Ru2VSi (Fm-3m)
functional: RPBE
spin magnetic moment μ$_{S}$ on the vanadium atom: 0.86 Bohr magnetons

1T-VSe$_{2}$
functional: GGA-PBE
spin magnetic moment μ$_{S}$ on the vanadium atom: 0.58 Bohr magnetons